4H-SiC, point defect Co_Si, polytype: 4H, charge: -1, electron spin: 2, site: hexagonal Si, symmetry: ~Cs; r²SCAN on HSE06 geometries (remark: the ground state is unsure); combined contribution of all carbon atoms to the net spin magnetisation 1.08 electrons; combined contribution of all cobalt atoms to the net spin magnetisation 2.66 electrons; combined contribution of all silicon atoms to the net spin magnetisation 0.26 electrons